DFT results

PET-OMat-S (machine-learned potential) predicts that a vanadium substitutional on germanium in orthorhombic zinc germanium nitride (Pna2<sub>1</sub>) (1 out of 8) has a ΔE<sub>sub</sub> of -0.88 eV.

HSE gives Pb substituting for In in InNbO4 (C2/m) (1 in 6) (remark: doubtful: it includes the strain energy of another functional's geometry) a ΔE<sub>sub</sub> of 2.95 eV.

mBEEF gives the point defect Cd<sub>Au</sub> in K<sub>2</sub>AuSb (Cmcm) (1 out of 8) (remark: doubtful: it includes the strain energy of another functional's geometry) a ΔE<sub>sub</sub> of 1.30 eV.

MS1 predicts that the point defect As<sub>Se</sub> (next to 3 W) in TaW<sub>3</sub>S<sub>4</sub>Se<sub>4</sub> (Pmm2) (1 out of 8) (remark: doubtful: it includes the strain energy of another functional's geometry) has a ΔE<sub>sub</sub> of 1.60 eV.

TPSS predicts that the point defect Ga<sub>Si</sub> in TiOsRuSi (F-43m) (1 out of 8) (remark: doubtful: it includes the strain energy of another functional's geometry) has a ΔE<sub>sub</sub> of 0.83 eV.

r²SCAN gives the point defect Zn<sub>Al</sub> (site 1 of 4) in GaAl<sub>2</sub>AsSb<sub>2</sub> (P3m1) (1 out of 16) a ΔE<sub>sub</sub> of 0.80 eV.

LDA predicts that the point defect Ir<sub>Hf</sub> in cubic hafnium(IV) nitride (1 out of 12) (remark: doubtful: it includes the strain energy of another functional's geometry) has a ΔE<sub>sub</sub> of 7.71 eV.

TM gives the point defect P<sub>N</sub> in VTi<sub>3</sub>C<sub>3</sub>N (R3m) (1 out of 4) (remark: doubtful: it includes the strain energy of another functional's geometry) a ΔE<sub>sub</sub> of 3.50 eV.

r2SCAN+rVV10 gives the point defect As<sub>Te</sub> in 2H-tungsten ditelluride (1 out of 16) a ΔE<sub>sub</sub> of 0.65 eV.

GGA-PBEsol predicts that the point defect B<sub>C</sub> (next to 6 Hf) in Hf<sub>2</sub>Ta<sub>4</sub>C<sub>5</sub> (C2/m) (1 out of 15) has a ΔE<sub>sub</sub> of 0.69 eV.

r²SCAN predicts that the point defect Ag<sub>Cu</sub> in Cu<sub>2</sub>HgGeSSe<sub>3</sub> (Cm) (1 out of 8) has a ΔE<sub>sub</sub> of 0.30 eV.

MACE-MPA-0 (machine-learned potential) predicts that the point defect Zn<sub>In</sub> in Rh<sub>2</sub>PtIn (P4/mmm) (1 out of 8) has a ΔE<sub>sub</sub> of 0.33 eV.